We ran ωB97M-V//r2SCAN+rVV10 on the reaction InCl3(NMe3)* + 3 H* (on O) → In vacancy holding 3 H + InCl3(NMe3)(g) at a top In atom (originally bonded to 5 O) on clean In2O3(111) surface of the bixbyite phase (1.78 nm² cell) (remark: not checked against measurements; a state may be metastable; the last uptake includes an O atom's return to its site) and found that its energy cost of releasing the etch product from the surface into the gas phase is 2.64 eV.
When the etch step (*O)2SiF2 + HCl(g) + H2O(g) → (*O)SiClF2 + *OH + H2O(g) (HCl breaking the Si-O back bond, with H2O as the proton's relay; once the site has reacted with 1 HF) on α-cristobalite SiO2(101) with 4.9 ≡Si-OH per nm² (one OH per surface Si bearing it) (1.63 nm² cell) is calculated with HSE06-D3(BJ)//r2SCAN+rVV10 (remark: not checked against measurements; a better way to the gas may need less), the reaction energy of the product desorption step is 0.63 eV.
We ran ωB97M-V/SMD//B3LYP-D4 with no outer waters on the aqueous [Pb(H3SiO4)(H2O)3]⁺ ion (distorted seesaw, singlet, ligand bound by 1 O, protonated at O ×3; ligand, in any protonation state: silicate) and found that its HOMO energy is -10.775 eV, its E_LUMO (possibly a diffuse state) is 0.526 eV, its continuum solvation energy is -372.9 kJ/mol and its electric dipole moment μ (centre-of-mass origin) is 10.31 D.
When the reaction Ru(acac)3* → Ru(CH3C(O)CHC(CH2)O)(acac)2* + H* on Ru(0001) precovered with 3.8 NH per nm² (1.59 nm² cell, acac: acetylacetonate) is calculated with harmonic transition-state theory on rev-vdW-DF2 (remark: this method missed its lab check on clean surfaces' barriers; any barrier to entering the layer is left out; may be too fast, as any rise to the separated fragments isn't counted), the log10 of the probability of reaction per impinging gas molecule at 300 °C, provided the layer does not block it is 0.0.